Calculated properties

Task: estimate the r2SCAN meta-GGA result for Sr4Au5Ge3 [Cm].
Answer: N(EF) 0.27 per eV per atom

Q: What does r2SCAN meta-GGA give for NiPdAs4 [P21/c]?
A: The N(EF) is 0.20 per eV per atom.

Task: estimate the r2SCAN meta-GGA result for Ba3Zn8In3 [Immm].
Answer: N(EF) 0.58 per eV per atom

Task: estimate the r2SCAN meta-GGA result for TaNb2Rh [Ama2].
Answer: N(EF) 0.48 per eV per atom